First-principles data

Calculations on the lithium silver vanadium oxide LiAg₂VO₄ (#82) with HSE yield a calculated band gap of 2.94 eV.